{"formula": "RbBe4As3", "sg": "P4/mmm, no. 123", "xc": "r2SCAN0", "theoretical lowest direct bandgap [eV]": 2.409}
{"formula": "Mg5S3Se2", "sg": "Cm, no. 8", "case": "biaxial ε∥ = -2.4%, (001) plane", "xc": "DFT (r2SCAN)", "cell volume per atom [Å³/atom]": 23.6}
{"formula": "H", "sg": "P63/mmc", "case": "at 1 GPa", "xc": "DFT (LDA)", "cell volume per atom [Å³/atom]": 6.3}
{"formula": "CdInAsS", "sg": "R3m, no. 160", "xc": "MACE-MPA-0 (machine-learned potential)", "formation energy [eV per atom]": -0.44}
{"formula": "LaPtSn", "sg": "P-6m2", "xc": "LAK", "mean density of states in a window of roughly ±0.4 eV centred on EF [states/eV per atom]": 0.493}
{"formula": "SnSi3Ge3C", "sg": "Cm", "xc": "GFN1-xTB (tight binding)", "cell volume per atom [Å³/atom]": 20.4}
{"formula": "MgCdSn2P4", "sg": "I-4, no. 82", "xc": "PET-OMat-S (machine-learned potential)", "formation energy [eV per atom]": -0.22}
{"formula": "SrTaP2O8", "sg": "C2/m, no. 12", "case": "biaxial ε∥ = +1%, (001) plane", "xc": "DFT-PBEsol", "cell volume per atom [Å³/atom]": 13.6}
{"formula": "MgCdAg2Sc2Te6", "sg": "P1, no. 1", "xc": "DFT (LDA)", "remark": "doubtful", "hole effective mass mh* harmonically averaged over directions [m₀]": 0.931}
{"formula": "NaTbO2", "sg": "I41/amd, no. 141", "case": "biaxial ε∥ = +1%, (001) plane", "xc": "HISS", "net magnetic moment μ [μB/atom]": 1.50}
{"formula": "Ta2CuAl5", "sg": "P4/mmm, no. 123", "xc": "PET-OMAD-S (machine-learned potential)", "Hill shear modulus [GPa]": 79.01, "polycrystalline Young's modulus (Hill) [GPa]": 196.0, "elastic modulus C11 [GPa]": 202.3, "elastic modulus C12 [GPa]": 123.1, "elastic modulus C13 [GPa]": 64.16, "elastic modulus C33 [GPa]": 227.6}
{"formula": "MgZnSeTe", "sg": "Cc, no. 9", "xc": "DFT (LDA)", "theoretical bandgap [eV]": 1.76}